Simulation summary

crystal	system	method	remark	result
free-standing cubic (P-43m) HfO2(111) slab with 5 cation layers	in-plane lattice relaxed, with areas as cut, bare, held to its symmetry	r²SCAN+rVV10	not checked against measurements; keeps its phase only while its symmetry is held	E_surf (mean of both faces) 1.31 J/m^2; E_rel (reference: bulk monoclinic P21/c) 514.1 meV per cation; abs. face-to-face vacuum-level offset 0.59 eV
antipolar Pbca ZrO2 (100) slab in vacuum (2 cation layers)	indices based on a 10.1 × 5.3 × 5.1 Å unit cell, bare surfaces	r²SCAN on r²SCAN+rVV10 geometries	not checked against measurements	E_surf (mean of both faces) 1.73 J/m^2; E_rel (reference: bulk monoclinic P21/c) 1481.2 meV per cation; E_rel of the parent crystal (reference: bulk monoclinic P21/c) 39.8 meV per cation; abs. face-to-face vacuum-level offset 0.00 eV
unsupported 6-cation-layer Hf0.5Zr0.5O2 (001) slab cleaved from the monoclinic P21/c phase	1 additional O incorporated as peroxide at each surface, cell area 27 Å², Hf and Zr on alternating atomic planes	one-shot HSE06 on r²SCAN+rVV10 orbitals and geometries	not checked against measurements	E_surf (mean of both faces, relative to the crystal and free O2 at 0 K) 1.70 J/m^2; energy with respect to the bulk monoclinic (P21/c) phase and isolated O2 at 0 K 469.4 meV per cation; E_rel of the parent crystal (reference: bulk monoclinic P21/c) 0.1 meV per cation; reaction energy per O added to the bare film as a peroxide from O2 (negative if favourable) 0.253 eV; ionisation energy change ΔIE from the bare film (bulk band-edge reference, two-face average) 0.03 eV